crystal & symmetry & functional & result \\
\hline
KZnSb & P63/mmc & DFT-HSE06 & theoretical smallest direct band-gap energy E_g,dir 1.33 eV \\
hexagonal rubidium telluride & P6₃/mmc, #194 & r2SCAN+rVV10 & theoretical smallest direct band-gap energy E_g,dir 2.03 eV \\
K3NaH4 & Pm-3m & HSE06+D3 & theoretical smallest direct band-gap energy E_g,dir 3.18 eV; density ρ 1.56 g/cm³; E_hull (compound itself excluded from the hull) 44 meV/atom \\
KAu3S2 & P63/mmc & DFT-HSE06 & theoretical smallest direct band-gap energy E_g,dir 1.82 eV \\
cubic Ba2 Ge1 O6 Po1 & Fm-3m, #225 & DFT-HSE06 & theoretical smallest direct band-gap energy E_g,dir 3.82 eV; density ρ 7.66 g/cm³; E_hull (compound itself excluded from the hull) 102 meV/atom \\
trigonal Bi2 I9 Tl3 & P-3m1, #164 & DFT-HSE06 & theoretical smallest direct band-gap energy E_g,dir 2.43 eV \\
hexagonal Ba1 Na1 P1 & P-62m, #189 & DFT-HSE06 & theoretical smallest direct band-gap energy E_g,dir 1.55 eV; density ρ 3.74 g/cm³; E_hull (compound itself excluded from the hull) -76 meV/atom \\
tetragonal Al1 N2 Y1 & I-42d, #122 & DFT-r2SCAN & theoretical smallest direct band-gap energy E_g,dir 3.38 eV \\